Simulation summary

Task: estimate the r²SCAN result for an O atom (bonded to 3 In; to 4 In without the defect; 3.60 Å from the defect) at an O vacancy (charge 0; the missing O was bonded to 1 In, 1 Ga and 1 Zn; nearest metals In at 1.5 Å, Zn at 1.7 Å, Ga at 2.7 Å, Zn at 2.9 Å and Zn at 3.5 Å) in amorphous InGaZnO4 of low density (4.75 g/cm³) (remark: not checked against measurements; a learned potential made the glass; includes a lasting rearrangement of the glass; with the core hole its sign may differ).
Answer: initial-state oxygen 1s core-electron binding energy minus its mean value in the film without defects -0.42 eV and defect-induced initial-state shift in the O 1s binding energy of the same atom -0.61 eV